DFT results

1. Nb3S6Y (P63/mcm), (0001) slab, terminated by half a plane of Y, with 3 S beneath, from the bulk band edges: DFT (r2SCAN) electron affinity χ 1.8 eV
2. wurtzite CdS (P63mc), (11-20) slab, CdS-terminated, with CdS beneath: r²SCAN+rVV10 change in distance of the outermost Cd atoms from the slab midplane on relaxation -0.45 Å, change in distance of the outermost S atoms from the slab midplane on relaxation 0.15 Å
3. Sr2InNbO6 (P21/c), W on Nb's site: r²SCAN with HSE06 band edges number of unpaired electrons (q = +1) 0.00, number of unpaired electrons (q = 0) 1, number of unpaired electrons (q = -1) 2
4. polar orthorhombic O2Zr, Ge_Zr, at the chemical potential limit most favorable to the defect: r²SCAN with HSE06 band edges E_form (E_F at midgap) 1.52 eV
5. CsTbS2 (R-3m), (10-14) surface, ending in S over CsTb, from the bulk band edges: r²SCAN+rVV10 (remark: 4f levels left out) electron affinity χ 2.3 eV
6. NaAlGe (P4/nmm), (001) surface, ending in Na over Ge: DFT (r2SCAN) direction-averaged surface stress (tensile positive) 0.5 N/m
7. pyrochlore Gd2O7Ti2: DFT (r2SCAN) distance to the convex hull 0.0 meV per atom, cohesive energy 6.98 eV per atom, crystal density 6.58 g/cm³; vs experiment: density 6660 kg/m³
8. As2Ba3O16P4 (C2/c), As_i: r²SCAN with HSE06 band edges (remark: further charges may be stable) ε(3+/2+) − E_v 2.44 eV, E_c − ε(3+/2+) 3.72 eV, ε(2+/+) − E_v 2.46 eV, E_c − ε(2+/+) 3.71 eV, ε(+/0) − E_v 2.77 eV, E_c − ε(+/0) 3.40 eV
9. ordered ZnTe0.5Se0.5 (Cm), F_Se, crystallographic site 2a located at 0.18, 0, 0.05: r²SCAN+rVV10 with HSE06 band edges 0–0 transition energy for electron capture starting from charge state 0 1.24 eV, E_rel (e⁻ capture at q = 0) 0.85 eV, ⟨ħω⟩ (e⁻ capture, initial q = 0) 16 meV, Huang–Rhys factor S (lower bound, electron capture, q = 0) 54.1, classical energy barrier to non-radiative electron capture by the defect in charge state 0 0.04 eV
10. GeMgN2 (I-42d), Al_Mg: r²SCAN with HSE06 band edges ε(+/0) − E_v 3.91 eV, E_c − ε(+/0) 0.05 eV
11. Sr0.938Cr0.062O (Fm-3m), statistically disordered mixed crystal: DFT (r2SCAN) formation enthalpy -2.9 eV per atom
12. La2NiIrO6 (P21/c), (010) surface, ending in half a plane of O over half a plane of O and La: DFT (r2SCAN) direction-averaged surface stress (tensile positive) -0.7 N/m
13. pyrite-type N2Pt, self-trapped hole (STH): DFT (r2SCAN) (remark: no self-trapped carrier was found) trapping energy 0.00 eV
14. BaPt (P63/mmc), (0001) slab, Pt-terminated, with Ba beneath and, on the other side, Ba-terminated, with Pt beneath: DFT (r2SCAN) averaged surface energy E_surf 0.80 J/m², isotropic part of the mean tensile surface stress 0.7 N/m
15. alpha-OPb, S_O: DD-RSH-CAM (remark: further charges may be stable) ε(2+/0) − E_v 0.70 eV, E_c − ε(2+/0) 1.67 eV
16. AlSbTeZn (R3m), In_Zn, at the chemical potential limit most favorable to the defect: r²SCAN+rVV10 with HSE06 band edges E_form (E_F at midgap) 0.57 eV
17. w-BN, B_N: hybrid DFT (HSE06) ε(-/2-) − E_v 3.76 eV, E_c − ε(-/2-) 2.77 eV
18. Y2O2Te (I4/mmm), Co on Y's site, in the growth that favours it most: r²SCAN with HSE06 band edges E_form (E_F at midgap) 1.79 eV
19. BaFGaO4Sr2 (I4/mcm), Vac_F, at the chemical potential limit most favorable to the defect: r²SCAN with HSE06 band edges E_form (E_F at midgap) 0.26 eV
20. wurtzite-stannite CdCu2GeS4 (Pmn21), N_S, 2a site at x = 0, y = 0.7, z = 0.35, growth conditions giving the lowest defect formation energy: r²SCAN with HSE06 band edges (remark: further charges may be stable) E_form (E_F at midgap) 2.43 eV
21. Ba2NbO4 (I4/mmm), (001) slab, O-terminated, with Ba beneath: DFT (r2SCAN) direction-averaged surface stress (tensile positive) 0.7 N/m
22. ordered CdTe0.75S0.25 (Pmm2), Vac_Cd, Wyckoff site 1b, x = 0, y = 0.5, z = 0.06: hybrid DFT (HSE06) (remark: further charges may be stable) ε(2+/0) − E_v 0.06 eV, E_c − ε(2+/0) 1.29 eV, ε(0/2-) − E_v 0.57 eV, E_c − ε(0/2-) 0.78 eV
23. VPd6In (P4/mmm), (101) surface, ending in half a plane of PdIn over Pd: DFT (r2SCAN) γ_surf 1.8 J/m²
24. HfO2 (Pca21), Mg_Hf-La_Hf pair: hybrid DFT (HSE06) (remark: the host may rearrange around La_Hf–Mg_Hf(+1); the host may rearrange around Mg_Hf(+1)) pair binding energy (positive means attraction) for La_Hf⁰ + Mg_Hf⁺ → (La_Hf–Mg_Hf)⁺ 1.06 eV
25. OSc4Zr (C2/c), (100) slab, terminated by half a plane of O, with Sc beneath: DFT (r2SCAN) γ_surf 1.4 J/m²
26. ilmenite-type CaO3Sn, H_i: DD-RSH-CAM (remark: further charges may be stable) ε(+/-) − E_v 5.80 eV, E_c − ε(+/-) 0.53 eV
27. alarsite (AlAsO4), self-trapped hole (STH): DFT (r2SCAN) trapping energy 0.84 eV, level energy relative to the VBM (E − E_VBM) 2.23 eV, structural distortion energy ΔE_dist 1.39 eV, activation energy for hopping 0.42 eV
28. F2In (C2/c), (111) slab, F-terminated, with F beneath: DFT (r2SCAN) change in distance of the outermost F atoms from the slab midplane on relaxation -0.04 Å
29. m-LaO4V, (102) slab, terminated by 2 O (out of LaO4V), with LaVO2 (out of LaO4V) and LaO4V beneath, from the bulk band edges: DFT (r2SCAN) ionization energy 7.7 eV
30. Cd2CuGaSe4 (I-42m), (001) slab, terminated by half a plane of Cd, with 2 Se beneath: r²SCAN+rVV10 γ_surf 0.7 J/m²
31. BaRbS4Ta (Pnma), (100) slab, Rb-terminated, with 2 S, S, Ta and BaS beneath: r²SCAN+rVV10 γ_surf 0.4 J/m²
32. SrAgP (P63/mmc), La on Sr's site: r²SCAN with HSE06 band edges number of unpaired electrons (q = +1) 0.00, number of unpaired electrons (q = 0) 1